Calculations on EuS<sub>2</sub>O<sub>3</sub> (space group C2/m) with r²SCAN+rVV10 yield a calculated bandgap of 0.86 eV. Calculations on TcReTa<sub>2</sub> (space group Fm-3m) with PBEsol yield a bulk modulus K of 291 GPa.